DFT results

Ge2 Na2 Se6 Zn1 [Fmmm], substitutional cadmium impurity at the zinc site (Cd$_{Zn}$), 1/4 substitution by r²SCAN => cell parameter a 11.13 Å, b lattice parameter 11.13 Å, lattice parameter c 19.05 Å, average of the 4 shortest interatomic distances from the doping site 2.657 Å, ΔV$_{atom}$/V$_{atom}$ 1.240 %
LaAgIn$_{5}$ intermetallic [P4/mmm], neutral indium self-interstitial (In$_{i}$), supercell of 28 atoms by GGA-PBEsol => DOS within ~0.4 eV of E$_{F}$ 0.442 states/eV per atom
strontium rhodium cobalt silicide SrRhCoSi$_{2}$ [I$\bar{4}$m2], substitutional germanium impurity at the silicon site (Ge$_{Si}$), 1/10 substitution by r²SCAN => cell parameter a 4.028 Å, lattice parameter c 10.71 Å, average of the 4 shortest interatomic distances from the doping site 2.411 Å, ΔV$_{atom}$/V$_{atom}$ 0.667 %
SrLa$_{2}$Ag intermetallic [P4mm] by HSE (remark: doubtful) => Fermi-surface average of v$_{F}$ 2.639 10⁵ m/s
Ge1 S2 Se2 Sn1 [Cm], 2D sheet, 2 layers thick by DFT-LDA => calculated band gap E$_{g}$ 0.30 eV
Y$_{3}$Ir$_{2}$AgIn$_{3}$ intermetallic [P31m], substitutional palladium impurity at the iridium site (Pd$_{Ir}$), 1/6 substitution by rev-vdW-DF2 => DOS within ~0.4 eV of E$_{F}$ 0.603 states/eV per atom
F5 K2 Na1 O1 Ti1 [I4mm] by GGA-PBEsol => cell parameter a 5.868 Å, lattice parameter c 8.385 Å
ScAuIn intermetallic [P$\bar{6}$2m], (10$\bar{1}$0) face, 11.0 Å slab by GGA-PBEsol (remark: doubtful) => DOS within ~0.2 eV of E$_{F}$ 0.695 states/eV per atom
As2 O6 Ra1(11$\bar{2}$0) surface [P$\bar{3}$1m], 9.9 Å slab by HSE => IP 7.88 eV
PtNi$_{2}$ intermetallic [Cmcm], (001) face, 9.2 Å slab by r²SCAN => calculated band gap E$_{g}$ 0.00 eV
Y$_{5}$Ag intermetallic [P4/mmm], (101) face, 13.6 Å slab by SOGGA => DOS within ~0.2 eV of E$_{F}$ 1.604 states/eV per atom
thallium indium fluoride TlInF$_{3}$ [C2/m], (110) face, 16.7 Å slab by r2SCAN+SOC => IP 5.94 eV